Calculated properties

compound, theory, remark, result
Si(100) with a LaRu₂(100) overlayer, r2SCAN+rVV10 with HSE06 band edges, this method failed a lab check: a barrier's change between two metals on one substrate, electron Schottky barrier 0.492 eV; hole Schottky barrier 0.623 eV
amorphous Sc0.7Nb0.3O1.8 on GaN, r2SCAN with hybrid band edges, a learned potential made the glass; this method failed a lab check: barrier for electrons, electron barrier height 1.22 eV